DFT results

the reaction SiHN(CH3)2* → SiN(CH3)2* + H* on Co/Si-terminated CoSi(100) by harmonic transition-state theory on optB88-vdW//rev-vdW-DF2 (remark: the same calculation in rev-vdW-DF2 missed its lab check on barriers) -> log10 of the forward rate constant in s⁻¹ (200 °C) 9.6, log10 of the forward rate constant in s⁻¹ (300 °C) 10.3, log10 of the forward rate constant in s⁻¹ (400 °C) 10.9